DFT results

| compound | symmetry | method | energy of mixing from Mo4S3Te5 and Mo4Se3Te5 in the Cm structure [meV/atom] | hole mass (harmonic mean over directions) [m_e] |
|---|---|---|---|---|
| Mo4SeS2Te5 | Cm, monoclinic | rev-vdW-DF2 | -4.509 | 1.624 |